| Formula | Symmetry | Method | Remark | ΔH_mix relative to Sc₂Te (I4/mmm) and Sc₂Se (I4/mmm) [meV per atom] |
|---|---|---|---|---|
| Sc4TeSe | Cmcm | rMS-RPBEl | doubtful: it includes the strain energy of another functional's geometry | 21.38 |